When CuTa2Te4 in P2_1/m is calculated with PBEsol, the formation energy is -0.30 eV/atom.
We ran r2SCAN on Hg15Cd16RhO16Se16 in P1 and found that its formation energy is -0.62 eV/atom.
We ran r2SCAN on Mg3Pd3Zn2 in R3m and found that its formation energy is -0.54 eV/atom.
We ran r2SCAN+rVV10 on BiBr2F in Immm and found that its formation energy is -1.37 eV/atom.
When sulvanite-type copper niobium sulfide is calculated with r2SCAN, the formation energy is -0.71 eV/atom.
When barium nickel tetrafluoride in Cmc2_1 is calculated with r2SCAN, the formation energy is -3.24 eV/atom.
When Li4GaGe in Amm2 is calculated with r2SCAN, the formation energy is -0.36 eV/atom.
We ran r2SCAN+rVV10 on HfP2O6F2 in P-3m1 and found that its formation energy is -3.01 eV/atom.
We ran r2SCAN+U on perovskite YVO3 in Pnma and found that its formation energy is -3.29 eV/atom.
We ran r2SCAN+rVV10 on Lu2SI2 in P-3m1 and found that its formation energy is -1.69 eV/atom.
We ran r2SCAN on CaB5O7F3 in Cmc2_1 and found that its formation energy is -2.94 eV/atom.
We ran r2SCAN on U2Re in C2/m and found that its formation energy is -0.04 eV/atom.
When ilmenite-type ZnMnO3 is calculated with r2SCAN+U, the formation energy is -1.82 eV/atom.
When Dy2FeC4 in Ibam is calculated with r2SCAN, the formation energy is -0.37 eV/atom.
When TiRh36Sn23 in R3 is calculated with r2SCAN, the formation energy is -0.36 eV/atom.
When Cu2GaBS4 in I-4 is calculated with HSE06, the formation energy is -0.59 eV/atom.